First-principles data

Compound & Symmetry & Case & experiment & Functional & Remark & Result \\
\hline
RuPdGa2 & Fm-3m & neutral Ga-on-Pd antisite, 32-atom cell & - & LDA & - & D(E) averaged from about 0.4 eV below to about 0.4 eV above E_F 0.502 states/eV per atom \\
Rh4Co & C2/m & - & - & PBEsol+DMFT & - & max. long-lived d moment (PM state) 1.044 μB; largest equal-time local magnetic moment of any d shell 1.769 μB; mass enhancement m*/m 1.770 \\
SrAgCu(100) slab & I-4m2 & d_slab = 8.5 Å & - & PBEsol & - & work function 3.19 eV \\
YSi3 & I4/mmm & ruthenium at the yttrium position (17-fold site), substitution level 1/8 & - & PET-OMat-S (machine-learned potential) & - & substitution energy 2.12 eV \\
Sr2NF & Fd-3m & (001) surface, 5.3 Å film & - & vdW-DF2 & doubtful: it includes the strain energy of another functional's geometry & surface formation energy 0.50 J m⁻² \\
V2O3 & R-3 & - & V2O3 (monoclinic, C2/c): ordered moment = 1.2 μB (for V, neutron diffraction) & PBEsol & - & D(E) averaged from about 0.2 eV below to about 0.2 eV above E_F 0.685 states/eV per atom; DOS spin polarization near E_F 33.72 %; largest local magnetic moment (spin contribution) 1.327 μB \\
La2CuIn7 & P4mm & neutral indium-site vacancy (site 3 of 5), 30-atom supercell, elemental reference states & - & optB88-vdW & doubtful: it includes the strain energy of another functional's geometry & defect formation energy -0.80 eV \\
Ti2TaMoSi4 & Pmm2 & - & - & MGGAC & - & D(E) averaged from about 0.4 eV below to about 0.4 eV above E_F 0.475 states/eV per atom \\
CeIrSb & Pnma & - & - & PET-OMat-S (machine-learned potential) & - & V/N 22.2 Å³/atom \\
Hf2CrIn(110) slab & P4/mmm & d_slab = 4.6 Å & - & TASK & doubtful: the cells may be in different spin or electronic states, so their differences needn't come from the stated change & work function 3.96 eV \\
Ba3SiO & Pnma & (001) surface, 11.1 Å film & - & SG4 & doubtful: it includes the strain energy of another functional's geometry & surface formation energy 0.47 J m⁻² \\
Nb5Se4 & I4/m & - & - & PET-MAD-S 1.6 (machine-learned potential) & - & V/N 18.9 Å³/atom \\